Simulation summary

| Compound | Case | Functional | Remark | Result |
|---|---|---|---|---|
| amorphous LaAlO3 | reaction Al-O + H2S → Al-SH + H-O of one molecule with one Al-O bond, at one 1.72 Å bond picked as typical, with the attacked Al bonded to 4 O, and the leaving O to 1 Al and 2 La at angles of 127° and 127° to the bond, before the molecule comes | r2SCAN+rVV10 | a learned potential made the glass | net charge on the attacked Al by Bader partitioning 2.47 e; q<sub>Bader</sub>(leaving O) -1.54 e |
| Al<sub>3</sub>O<sub>3</sub>N in non-crystalline form | reaction Al-O + HCl → Al-Cl + H-O of one molecule with one Al-O bond, at one 1.76 Å bond picked as typical, with the attacked Al bonded to 2 O and 2 N, and the leaving O to 3 Al at angles of 93° and 137° to the bond, in the product | r2SCAN+rVV10 | a learned potential made the glass; other bonds change too; the attacked bond doesn't fully break | net charge on the attacked Al by Bader partitioning 2.44 e; q<sub>Bader</sub>(leaving O) -1.55 e; QTAIM charge of the molecule's Cl atom -0.88 e; q<sub>Bader</sub>(transferred H) 0.65 e |